First-principles data

RPBE on rescaled r²SCAN geometries run on cubic Cu (Fm-3m), decohesion at a (111) layer of tin atoms substituting for copper, 9.04 Sn per nm² or 1 per 2 primitive cells of the plane, neutral cell, cut between atomic planes 2.06 Å apart (remark: the same calculation in r2SCAN missed its lab check; the guests by themselves already part the crystal) finished: segregation energy per Sn atom from the bulk to the relaxed fracture surface (negative for an embrittler) = -1.03 eV, relative change in relaxed work of separation with respect to the pure crystal = -63.8 %